Simulation summary

Q: What does HSE06@PBE give for Al8Te3Se3S2 (P3m1)?
A: The calculated direct gap E_g,dir is 1.922 eV.